We ran HSE on a Pd atom occupying a Sb lattice site in SnSb2Te4 (R-3m) (1/8 substitution) (remark: doubtful: it includes the strain energy of another functional's geometry) and found that its substitution energy is 0.4 eV.
We ran PET-OMat-S (machine-learned potential) on an Au atom occupying a Ta lattice site (14-fold site) in Ta2Se (P4/nmm) (1/16 substitution) (remark: doubtful: it includes the strain energy of another functional's geometry) and found that its substitution energy is 1.0 eV.
When TaNi6Zn (P-6m2) is calculated with TM (remark: doubtful: the average over energy may be far from the value at the Fermi level itself, and can even change the other way), the density of states within about 0.4 eV of the Fermi level is 0.850 states/eV per atom.
When the (001) surface of VRh (P2/m) (13.0 Å film) is calculated with r²SCAN, the work function is 4.8 eV.
We ran HSE on a (010) slab of ScWO4 (Cmmm) (slab thickness = 13.9 Å) and found that its calculated band gap is 0.0 eV.
We ran HSE on a neutral Pt-on-Zr antisite in Zr2V3Pt (P63/mmc) (36-atom cell, from the pure elements) (remark: doubtful: it includes the strain energy of another functional's geometry) and found that its formation energy is 0.0 eV.
When the neutral Ir self-interstitial in SrNbIr2Al (I-4m2) (pure-element reservoirs, 25-atom supercell) is calculated with GGA-PBEsol, the formation energy is 1.7 eV.
We ran rVV10 on Sn3Se3S (P21/m) (remark: without LO-TO splitting) and found that its highest zone-center phonon is 246 cm⁻¹.
When neutral N at an interstitial site in ordered Mg7In0.5Ga0.5 (P4/mmm) (64 atoms per supercell) is calculated with GGA-PBEsol (remark: doubtful), the density of states within about 0.4 eV of the Fermi level is 0.379 states/eV per atom.
When a Si atom occupying an As lattice site in beta-arsenic telluride (1/14 substitution) is calculated with rVV10, the substitution energy is 0.5 eV.
We ran r²SCAN on a (001) slab of LaIrIn4 (Pmma) (slab thickness = 7.4 Å) and found that its work function is 3.5 eV.
When a sheet of HfPt3S8 (C2/m) (2 layers) is calculated with r²SCAN, the hole mass (harmonic mean over directions) is 1.589 m_e.
When a neutral vacant Al site (site 6 of 6) in InAl6Sb7 (R3m) (pure-element reservoirs, 42-atom supercell) is calculated with r²SCAN, the formation energy is 3.0 eV.
We ran GGA-PBEsol on Sc4AsSe3 (I4/mmm) and found that its volume is 20 Å³ per atom.
We ran r²SCAN on Cu7Al6 (R-3m) (remark: doubtful) and found that its density of states within about 0.4 eV of the Fermi level is 0.290 states/eV per atom.
When a neutral vacant Zn site (site 2 of 5) in CdZn5SSe5 (Cm) (36 atoms per supercell) is calculated with r²SCAN (remark: doubtful: the moment doesn't fit the electron count, so bands are partly filled on this k-mesh), the net spin moment of the cell is 0.987 μB and the largest spin moment on one atom is 0.165 μB.